Computed values

Task: estimate the r²SCAN result for As substituting for Si in Cu2HgSiSe4 [Pmn21] (1 in 4).
Answer: a 8.064 Å, b-axis lattice constant 6.867 Å, c 6.616 Å, mean distance between the dopant and its 4 nearest neighbours 2.517 Å and relative change in volume per atom 1.645 %

Q: What does HSE06 give for a (0001)-oriented CaIrO3 surface [R-3] (19.4 Å film)?
A: The net magnetization is 0.2 μB/atom.

Q: What does PBEsol+DMFT give for RuRh3Co2 [P3m1]?
A: The max. long-lived d moment (PM state) is 1.011 μ_B, the max. instantaneous d moment is 1.743 μ_B and the quasiparticle mass enhancement is 1.998.

Task: estimate the HSE06 result for neutral antisite Al on the Mn sublattice in CaMn4Al8 [I4/mmm] (26-atom cell) (remark: not the ground state; doubtful).
Answer: D(E) averaged from about 0.4 eV below to about 0.4 eV above E_F 0.331 states/eV per atom

Experimentally, bulk Mn3Ir (L12 (AuCu3 type), Pm-3m) has a band gap of 0 eV (metallic, no gap).
Q: What does HSE06 give for a (111)-oriented Mn3Ir surface [Pm-3m] (8.2 Å film)?
A: The calculated energy band gap is 0.0 eV.

Task: estimate the HSE06 result for a (010)-oriented Sn2STe surface [Pmc2_1] (13.8 Å film).
Answer: E_vac − E_VBM 4.9 eV

Q: What does rev-vdW-DF2 give for Pd2ZnSi2 [C2/m]?
A: The D(E) averaged from about 0.4 eV below to about 0.4 eV above E_F is 0.306 states/eV per atom.

Q: What does r²SCAN give for a (010)-oriented MoRuNi surface [P2_1/m] (8.4 Å film)?
A: The average nearest-neighbor distance ⟨d_NN⟩ is 2.509 Å, the film thickness measured between the outermost atomic centers is 6.256 Å and the minimum atomic pair distance r_min is 2.490 Å.

Task: estimate the PBEsol+SOC result for Mn substituting for Ru in RuPd7 [Fm-3m] (1 in 4).
Answer: D(E) averaged from about 0.4 eV below to about 0.4 eV above E_F 1.520 states/eV per atom, largest local spin magnetic moment μ_spin 3.800 μ_B and magnitude of the largest atomic orbital magnetic moment 0.024 μ_B

Task: estimate the HSE06 result for a sheet of Bi2In3SbTe9 (remark: doubtful).
Answer: electron affinity 4.9 eV

Q: What does HSEsol give for Ni2AuCu [P4mm] (remark: doubtful: the run may have ended in a false, metastable or unconverged electronic or spin state)?
A: The net magnetization is 0.4 μB/atom.

Q: What does PBEsol give for a (001)-oriented Sr2CuP2O8 surface [C2/m] (12.6 Å film) (remark: not the ground state)?
A: The calculated energy band gap is 0.5 eV.

Q: What does HSE12 give for a sheet of Sn2S2SeTe [Pm] (1 layer) (remark: doubtful: this k-mesh is coarse for a metal)?
A: The electron affinity is 5.5 eV.

Task: estimate the HSE06+D3 result for a sheet of Cu2TeBr6 [R-3] (1 layer).
Answer: electron affinity 4.2 eV

Q: What does BEEF-vdW give for a (110)-oriented ScHfIrCo surface [F-43m] (6.7 Å film)?
A: The calculated energy band gap is 0.0 eV.

Task: estimate the r²SCAN result for a Pb-for-As substitution in Rb2AsP2 [Fmmm] (1 in 6).
Answer: a 9.346 Å, b-axis lattice constant 9.802 Å, c 14.84 Å, mean distance between the dopant and its 2 nearest neighbours 2.627 Å and relative change in volume per atom 1.961 %

Q: What does rVV10 give for Sb substituting for Sn in ZrSnS2Se2 [P-3m1] (1 in 4)?
A: The substitution energy is 0.9 eV.

Q: What does r²SCAN give for a (001) film of HfNb2Ge (about 8 Å thick (on the ordered crystal's own axes), with V for the outermost Nb)?
A: The D(E) averaged from about 0.2 eV below to about 0.2 eV above E_F is 0.941 states/eV per atom.

Q: What does r²SCAN give for KVCl6 [Imm2] (remark: doubtful)?
A: The electron effective mass is 1.76 mₑ.

Q: What does PBEsol give for ScPd7Ge2 [I4/mmm]?
A: The E_form is -0.7 eV atom⁻¹.

Task: estimate the optPBE-vdW result for a (001)-oriented Ta6Mo surface [I4/mmm] (11.5 Å film) (remark: doubtful: it includes the strain energy of another functional's geometry).
Answer: surface formation energy 2.7 J m⁻²

Q: What does HSE12 give for Cu substituting for Ag in La5Ag2Sb [I4/mcm] (1 in 8)?
A: The D(E) averaged from about 0.4 eV below to about 0.4 eV above E_F is 0.778 states/eV per atom.

Q: What does HSE06 give for N substituting for P (next to 2 Ga and 2 In) in InGaPAs [Pmm2] (1 in 8)?
A: The calculated maximum gap around the Fermi energy is 0.567 eV and the calculated energy gap between occupied and unoccupied states is 0.567 eV.

Q: What does HSE06 give for a Li-for-Al substitution in purple plague (AuAl2) [Fm-3m] (1 in 32) (remark: doubtful)?
A: The D(E) averaged from about 0.4 eV below to about 0.4 eV above E_F is 0.311 states/eV per atom.